Computed values

With r2SCAN, we obtain for GeNb5Se8 (space group C2/m, no. 12) a root-mean-square Fermi velocity of 2.61 10⁵ m/s, a plasma frequency along a of 1.24 eV, a plasma frequency along b of 2.33 eV and a plasma frequency along c of 1.27 eV.

With r2SCAN, we obtain for 1T-SiTe2 a root-mean-square Fermi velocity of 5.15 10⁵ m/s, a plasma frequency along a of 4.12 eV, a plasma frequency along b of 4.12 eV, a plasma frequency along c of 2.23 eV and a mean plasma frequency within the layers in r2SCAN of 4.12 eV.

Calculations on B2 TiNi with r2SCAN yield a root-mean-square Fermi velocity of 3.80 10⁵ m/s, a plasma frequency along a of 5.87 eV, a plasma frequency along b of 5.87 eV and a plasma frequency along c of 5.87 eV.

Calculations on SrAl2Si2 (space group P-3m1, no. 164) with r2SCAN yield a root-mean-square Fermi velocity of 3.88 10⁵ m/s, a plasma frequency along a of 1.37 eV, a plasma frequency along b of 1.37 eV and a plasma frequency along c of 0.71 eV.

With r2SCAN, we obtain for L12 YAl3 a root-mean-square Fermi velocity of 10.05 10⁵ m/s, a plasma frequency along a of 6.06 eV, a plasma frequency along b of 6.06 eV and a plasma frequency along c of 6.06 eV.

With r2SCAN, we obtain for Pd2BiTe (space group P-6m2) a root-mean-square Fermi velocity of 7.09 10⁵ m/s, a plasma frequency along a of 5.46 eV, a plasma frequency along b of 5.46 eV and a plasma frequency along c of 4.78 eV.

Calculations on L1₂-ordered Pt3Ag with r2SCAN yield a root-mean-square Fermi velocity of 5.39 10⁵ m/s, a plasma frequency along a of 6.48 eV, a plasma frequency along b of 6.48 eV and a plasma frequency along c of 6.48 eV.

Calculations on MgBe2 (space group P6/mmm) with r2SCAN yield a root-mean-square Fermi velocity of 9.54 10⁵ m/s.

With r2SCAN, we obtain for Ta3B4 (space group Immm, no. 71) a root-mean-square Fermi velocity of 7.63 10⁵ m/s, a plasma frequency along a of 6.59 eV, a plasma frequency along b of 5.79 eV and a plasma frequency along c of 5.51 eV.

With r2SCAN, we obtain for ZrIn (space group P4/mmm, no. 123) a root-mean-square Fermi velocity of 6.11 10⁵ m/s, a plasma frequency along a of 5.44 eV, a plasma frequency along b of 5.44 eV and a plasma frequency along c of 4.15 eV.

Calculations on Ni4Ga3Ge (space group R3) with r2SCAN yield a root-mean-square Fermi velocity of 5.78 10⁵ m/s, a plasma frequency along a of 4.09 eV, a plasma frequency along b of 4.09 eV and a plasma frequency along c of 4.26 eV.

Calculations on CsCl-type TiC with r2SCAN yield a root-mean-square Fermi velocity of 4.29 10⁵ m/s, a plasma frequency along a of 6.32 eV, a plasma frequency along b of 6.32 eV and a plasma frequency along c of 6.32 eV.

With r2SCAN, we obtain for Sc2Ni3Si (space group R-3m, no. 166) a root-mean-square Fermi velocity of 4.73 10⁵ m/s, a plasma frequency along a of 3.67 eV, a plasma frequency along b of 3.67 eV and a plasma frequency along c of 5.82 eV.

Calculations on ScHf2Sn (space group Cmcm, no. 63) with r2SCAN yield a root-mean-square Fermi velocity of 3.28 10⁵ m/s.

With r2SCAN, we obtain for 3R-Nb2CS2 a root-mean-square Fermi velocity of 5.58 10⁵ m/s, a plasma frequency along a of 4.62 eV, a plasma frequency along b of 4.62 eV, a plasma frequency along c of 1.86 eV and a mean plasma frequency within the layers in r2SCAN of 4.62 eV.

With r2SCAN, we obtain for Ta2Si (space group I4/mcm, no. 140) a root-mean-square Fermi velocity of 4.02 10⁵ m/s, a plasma frequency along a of 3.29 eV, a plasma frequency along b of 3.29 eV and a plasma frequency along c of 3.95 eV.

Calculations on epsilon-TaN (space group P-62m, no. 189) with r2SCAN yield a root-mean-square Fermi velocity of 7.48 10⁵ m/s, a plasma frequency along a of 3.26 eV, a plasma frequency along b of 3.26 eV and a plasma frequency along c of 3.21 eV.

Calculations on WZnAl2 (space group I4/mmm, no. 139) with r2SCAN yield a root-mean-square Fermi velocity of 6.83 10⁵ m/s, a plasma frequency along a of 2.40 eV, a plasma frequency along b of 2.40 eV and a plasma frequency along c of 2.21 eV.

Calculations on ZrTaPt6 (space group P63/mmc) with r2SCAN yield a root-mean-square Fermi velocity of 3.14 10⁵ m/s, a plasma frequency along a of 2.77 eV, a plasma frequency along b of 2.77 eV and a plasma frequency along c of 2.01 eV.

Calculations on MoBe3 (space group R-3m, no. 166) with r2SCAN yield a root-mean-square Fermi velocity of 5.25 10⁵ m/s, a plasma frequency along a of 4.00 eV, a plasma frequency along b of 4.00 eV and a plasma frequency along c of 3.21 eV.

Calculations on ZrAl3-type Pd3In (space group I4/mmm, no. 139) with r2SCAN yield a root-mean-square Fermi velocity of 6.35 10⁵ m/s, a plasma frequency along a of 3.31 eV, a plasma frequency along b of 3.31 eV and a plasma frequency along c of 3.15 eV.

Calculations on Ta2Au (space group P4_2/mnm, no. 136) with r2SCAN yield a root-mean-square Fermi velocity of 2.35 10⁵ m/s, a plasma frequency along a of 1.83 eV, a plasma frequency along b of 1.83 eV and a plasma frequency along c of 3.61 eV.

With r2SCAN, we obtain for MgAlSn (space group I4/mmm) a root-mean-square Fermi velocity of 10.89 10⁵ m/s.

Calculations on SrCa2Rh (space group Cmcm, no. 63) with r2SCAN yield a root-mean-square Fermi velocity of 4.35 10⁵ m/s, a plasma frequency along a of 2.97 eV, a plasma frequency along b of 3.14 eV and a plasma frequency along c of 2.87 eV.

Calculations on TiTa3 (space group Immm, no. 71) with r2SCAN yield a root-mean-square Fermi velocity of 3.49 10⁵ m/s, a plasma frequency along a of 5.95 eV, a plasma frequency along b of 4.49 eV and a plasma frequency along c of 4.92 eV.

With r2SCAN, we obtain for Ca2Ni2In (space group Cmmm) a root-mean-square Fermi velocity of 5.06 10⁵ m/s, a plasma frequency along a of 4.37 eV, a plasma frequency along b of 4.52 eV and a plasma frequency along c of 4.49 eV.

Calculations on Bi2O2(BO3) (space group Cmc21) with r2SCAN yield a root-mean-square Fermi velocity of 2.91 10⁵ m/s, a plasma frequency along a of 1.95 eV, a plasma frequency along b of 2.98 eV and a plasma frequency along c of 1.23 eV.

Calculations on Ca2PdCu (space group P2_1/m, no. 11) with r2SCAN yield a root-mean-square Fermi velocity of 6.37 10⁵ m/s, a plasma frequency along a of 3.47 eV, a plasma frequency along b of 5.04 eV and a plasma frequency along c of 4.03 eV.

With r2SCAN, we obtain for Pd2AsTe (space group P2_1/c, no. 14) a root-mean-square Fermi velocity of 4.00 10⁵ m/s, a plasma frequency along a of 3.32 eV, a plasma frequency along b of 2.95 eV and a plasma frequency along c of 3.21 eV.

With r2SCAN, we obtain for KBa2Nb3O9 (space group P-3m1) a root-mean-square Fermi velocity of 6.07 10⁵ m/s, a plasma frequency along a of 3.80 eV, a plasma frequency along b of 3.80 eV and a plasma frequency along c of 3.66 eV.

With r2SCAN, we obtain for Sr3As4O12 (space group Im-3m, no. 229) a root-mean-square Fermi velocity of 9.26 10⁵ m/s, a plasma frequency along a of 3.63 eV, a plasma frequency along b of 3.63 eV and a plasma frequency along c of 3.63 eV.

Calculations on YAu3 (space group Pmmn) with r2SCAN yield a root-mean-square Fermi velocity of 7.13 10⁵ m/s, a plasma frequency along a of 4.75 eV, a plasma frequency along b of 4.99 eV and a plasma frequency along c of 4.37 eV.